[r2SCAN and r2SCAN+rVV10] alpha-beryllium iodide: ε(0) = 4.7
[r2SCAN] Ba1 N2 Si1 (Cmce, orthorhombic): ε(0) = 15.2